DFT results

triclinic Zr2Si2Te4Se3 in P-1; r2SCAN+rVV10; calculated density 4.73 g cm⁻³; atomization energy per atom 4.38 eV atom⁻¹
trigonal Cu3TmI3Cl3 in P-31m; r2SCAN; calculated density 4.75 g cm⁻³; formation energy with respect to competing phases 19 meV/atom
monoclinic NaK2SbO4 in P2/c; r2SCAN; calculated density 4.12 g cm⁻³; formation energy with respect to competing phases 24 meV/atom; atomization energy per atom 3.83 eV atom⁻¹
triclinic Ni2Ca3GeSi3O15 in P-1; r2SCAN; calculated density 4.10 g cm⁻³; formation energy with respect to competing phases 58 meV/atom; atomization energy per atom 5.61 eV atom⁻¹
orthorhombic YGe in Pnma; PBEsol; calculated density 6.10 g cm⁻³; formation energy with respect to competing phases -47 meV/atom; density of states at the Fermi energy 0.45 per eV per atom
trigonal V2SiSe2 in P-3m1, non-spin-polarized; r2SCAN; calculated density 5.17 g cm⁻³; atomization energy per atom 4.26 eV atom⁻¹; density of states at the Fermi energy 0.778 per eV per atom
Mg6TiO8 in Cmcm; r2SCAN; calculated density 3.60 g cm⁻³; formation energy with respect to competing phases 30 meV/atom; atomization energy per atom 5.54 eV atom⁻¹
orthorhombic Sc3SiC in Cmcm; r2SCAN; calculated density 3.36 g cm⁻³; formation energy with respect to competing phases 50 meV/atom; atomization energy per atom 5.60 eV atom⁻¹; density of states at the Fermi energy 0.44 per eV per atom
hexagonal Hf18Si11N31 in P-62m; r2SCAN; calculated density 9.23 g cm⁻³; formation energy with respect to competing phases 155 meV/atom; atomization energy per atom 6.72 eV atom⁻¹; density of states at the Fermi energy 0.10 per eV per atom
Sc3W2Si4 in Pnma; r2SCAN; calculated density 6.96 g cm⁻³; formation energy with respect to competing phases 45 meV/atom; atomization energy per atom 5.83 eV atom⁻¹; density of states at the Fermi energy 0.55 per eV per atom
hexagonal GdCa7F16 in P-6m2; r2SCAN; calculated density 4.08 g cm⁻³; formation energy with respect to competing phases 242 meV/atom; density of states at the Fermi energy 0.27 per eV per atom
rhombohedral Pd3Rh4 in R-3m; PBEsol; calculated density 12.43 g cm⁻³; formation energy with respect to competing phases 41 meV/atom; density of states at the Fermi energy 1.71 per eV per atom
triclinic Bi3Pt4Sb5 in P-1; r2SCAN; calculated density 11.43 g cm⁻³; formation energy with respect to competing phases 12 meV/atom; atomization energy per atom 3.95 eV atom⁻¹; density of states at the Fermi energy 0.12 per eV per atom
tetragonal WNb20O53 in P4/m; r2SCAN; calculated density 4.20 g cm⁻³; formation energy with respect to competing phases 89 meV/atom; atomization energy per atom 6.65 eV atom⁻¹
rhombohedral Mg31BAsSe31 in R3m; HSEsol; calculated density 3.35 g cm⁻³; formation energy with respect to competing phases 75 meV/atom
RbLi2Au4 in P4/mmm; r2SCAN; calculated density 9.90 g cm⁻³; formation energy with respect to competing phases 47 meV/atom; atomization energy per atom 2.91 eV atom⁻¹; density of states at the Fermi energy 0.22 per eV per atom
Sc4Zr2Nb4GeC8 in R-3m; r2SCAN; calculated density 5.87 g cm⁻³; formation energy with respect to competing phases 40 meV/atom; atomization energy per atom 7.00 eV atom⁻¹; density of states at the Fermi energy 0.36 per eV per atom
rhombohedral As2Te2Se in R-3m; r2SCAN+rVV10; calculated density 6.01 g cm⁻³; formation energy with respect to competing phases -1 meV/atom; atomization energy per atom 2.80 eV atom⁻¹
trigonal Ti4ScN4 in P-3m1; r2SCAN; calculated density 5.00 g cm⁻³; formation energy with respect to competing phases 9 meV/atom; atomization energy per atom 6.51 eV atom⁻¹; density of states at the Fermi energy 0.38 per eV per atom
h-BN-type zinc(II) oxide; r2SCAN; calculated density 5.95 g cm⁻³; formation energy with respect to competing phases 59 meV/atom; atomization energy per atom 3.71 eV atom⁻¹; vs experiment: ZnO (P63mc): cohesive energy 728.18 kJ/mol (standard enthalpy of atomisation at 298 K); ZnO (phase not stated): density 5.68 g/cm³ (single crystal, hexagonal, class 6mm)
orthorhombic BeCdSe2 in Pna21; r2SCAN; calculated density 5.22 g cm⁻³; formation energy with respect to competing phases 26 meV/atom; atomization energy per atom 3.31 eV atom⁻¹
rhombohedral Ag18Ba3K2 in R-3m; r2SCAN+rVV10; calculated density 7.39 g cm⁻³; formation energy with respect to competing phases 35 meV/atom; atomization energy per atom 2.93 eV atom⁻¹; density of states at the Fermi energy 0.40 per eV per atom
orthorhombic ScZnCsTe3 in Cmcm; r2SCAN; calculated density 5.01 g cm⁻³; formation energy with respect to competing phases -24 meV/atom; atomization energy per atom 3.37 eV atom⁻¹
Ca4Pd3C12 in P-3m1; r2SCAN; calculated density 3.94 g cm⁻³; formation energy with respect to competing phases 31 meV/atom; atomization energy per atom 6.13 eV atom⁻¹; density of states at the Fermi energy 0.33 per eV per atom
trigonal Hg4Zr5C2N2 in P3m1; r2SCAN; calculated density 10.09 g cm⁻³; formation energy with respect to competing phases 65 meV/atom; atomization energy per atom 5.18 eV atom⁻¹; density of states at the Fermi energy 0.31 per eV per atom
LiAcMg7Zn15N16 in P3m1; r2SCANh; calculated density 5.89 g cm⁻³; formation energy with respect to competing phases 70 meV/atom
tetragonal Ni11Ge3Se2 in I4/mmm; r2SCAN+rVV10; calculated density 8.38 g cm⁻³; atomization energy per atom 4.74 eV atom⁻¹; density of states at the Fermi energy 0.583 per eV per atom
Ba4CaGe2 in C2/c; PBEsol; calculated density 4.59 g cm⁻³; formation energy with respect to competing phases 46 meV/atom; density of states at the Fermi energy 0.17 per eV per atom
orthorhombic La2N3 in Cmcm; r2SCAN; calculated density 6.40 g cm⁻³; formation energy with respect to competing phases 33 meV/atom; atomization energy per atom 5.65 eV atom⁻¹; density of states at the Fermi energy 0.39 per eV per atom
cubic barium metatantalate in Fm-3m; r2SCAN; calculated density 7.79 g cm⁻³; atomization energy per atom 7.10 eV atom⁻¹; vs experiment: BaTa2O6 (hexagonal, P6/mmm): density 7.65 g/cm³ (experimental density)
rhombohedral Mg11GeSe8S4 in R-3m; r2SCAN; calculated density 3.85 g cm⁻³; formation energy with respect to competing phases 50 meV/atom; atomization energy per atom 3.67 eV atom⁻¹
triclinic Pa2CrO8 in P-1; r2SCAN; calculated density 6.48 g cm⁻³; formation energy with respect to competing phases 5 meV/atom; atomization energy per atom 6.57 eV atom⁻¹